Simulation summary

r²SCAN gives hexagonal MoRu₇ (P6̄m2) a shear modulus of elasticity of 197 GPa and an elastic modulus of 493 GPa.

r²SCAN gives cubic BaScO₃ (Pm3̄m) a shear modulus of elasticity of 50 GPa and an elastic modulus of 133 GPa.

Experiment gives SiO2 (amorphous, fused silica) a Young's modulus of 72 GPa (298 K). Experiment gives SiO2 (amorphous, vitreous) a shear modulus of 31 GPa (298 K). r²SCAN predicts that SiO2 (Fd-3m) has a shear modulus of elasticity of 57.7 GPa and an elastic modulus of 154 GPa.

r²SCAN predicts that tetragonal BeAl₂S₄ (I4̄) has a shear modulus of elasticity of 39 GPa and an elastic modulus of 97 GPa.

r²SCAN gives Sc5P3 (P63/mcm) a shear modulus of elasticity of 73 GPa and an elastic modulus of 177 GPa.

r²SCAN gives cubic Sc₂Ti₂O₇ (Fd3̄m) a shear modulus of elasticity of 107 GPa and an elastic modulus of 275 GPa.

r²SCAN predicts that orthorhombic Ba₂CuS₃ (Cmcm) has a shear modulus of elasticity of 19 GPa and an elastic modulus of 49 GPa.

r²SCAN gives cubic K₃Pt₄Cd₄ (I4̄3m) a shear modulus of elasticity of 22 GPa and an elastic modulus of 58 GPa.

PBEsol predicts that monoclinic Sc₆GeSe₅ (C2/m) has a shear modulus of elasticity of 49 GPa and an elastic modulus of 125 GPa.

r²SCAN predicts that eta-carbide W₄Ni₂C has a shear modulus of elasticity of 155 GPa and an elastic modulus of 403 GPa.

r2SCAN+rVV10 gives double perovskite lanthanum magnesium titanate a shear modulus of elasticity of 93 GPa and an elastic modulus of 234 GPa.

r2SCAN+U gives orthorhombic NaMgVO₄ (Cmcm) a shear modulus of elasticity of 48 GPa and an elastic modulus of 123 GPa.

r2SCAN+rVV10 predicts that monoclinic Y₂SnTe₄ (C2/m) has a shear modulus of elasticity of 18 GPa and an elastic modulus of 47 GPa.

r2SCAN+rVV10 predicts that orthorhombic diyttrium tritelluride (Fddd) has a shear modulus of elasticity of 23 GPa and an elastic modulus of 57 GPa.

r²SCAN predicts that trigonal MgTa₃Fe₈ (P3m1) has a shear modulus of elasticity of 96 GPa and an elastic modulus of 241 GPa.

r²SCAN predicts that orthorhombic Ti₃ZnO (Cmcm) has a shear modulus of elasticity of 98 GPa and an elastic modulus of 245 GPa.

r2SCAN+rVV10 gives rhombohedral Zr₄GeTe₅ (R3̄m) a shear modulus of elasticity of 23 GPa and an elastic modulus of 57 GPa.

r²SCAN gives orthorhombic ScCrMn (Amm2) a shear modulus of elasticity of 43 GPa and an elastic modulus of 106 GPa.

r²SCAN predicts that tetragonal Y₃MgAl (P4₂nm) has a shear modulus of elasticity of 28 GPa and an elastic modulus of 72 GPa.

r²SCAN predicts that LaHo3S6 (P21/m) has a shear modulus of elasticity of 37 GPa and an elastic modulus of 96 GPa.

r2SCAN+rVV10 predicts that tetragonal Ba₅SbI₄ (I4/m) has a shear modulus of elasticity of 13 GPa and an elastic modulus of 34 GPa.

r2SCAN+rVV10 gives ilmenite-type TlSbO₃ (R3̄) a shear modulus of elasticity of 26 GPa and an elastic modulus of 65 GPa.

r²SCAN gives rhombohedral BiSc₃(BO₃)₄ (R3) a shear modulus of elasticity of 57 GPa and an elastic modulus of 151 GPa.

PBEsol predicts that orthorhombic TiMo (Cmmm) has a shear modulus of elasticity of 49 GPa and an elastic modulus of 136 GPa.

r2SCAN+rVV10 gives tetragonal Sc₄Te₄Se (I4/m) a shear modulus of elasticity of 38 GPa and an elastic modulus of 93 GPa.

r2SCAN+U+rVV10 gives FeTiSbO6 (P42nm) a shear modulus of elasticity of 108 GPa and an elastic modulus of 278 GPa.

r²SCAN predicts that cubic TcNi₇ (Fm3̄m) has a shear modulus of elasticity of 96 GPa and an elastic modulus of 251 GPa.

r2SCAN+rVV10 predicts that monoclinic LiSiS₂ (P2/c) has a shear modulus of elasticity of 17 GPa and an elastic modulus of 44 GPa.

r2SCAN+rVV10 predicts that orthorhombic Ba₂CuO₃ (Immm) has a shear modulus of elasticity of 42 GPa and an elastic modulus of 110 GPa.

r2SCAN+rVV10 predicts that monoclinic AgCuSe₂ (C2/m) has a shear modulus of elasticity of 14 GPa and an elastic modulus of 38 GPa.

r2SCAN+rVV10 predicts that tetragonal AgAlGeSe₄ (I4̄) has a shear modulus of elasticity of 19 GPa and an elastic modulus of 49 GPa.

r²SCAN gives triclinic Ag₃GeO₄ (P1̄) a shear modulus of elasticity of 15 GPa and an elastic modulus of 42 GPa.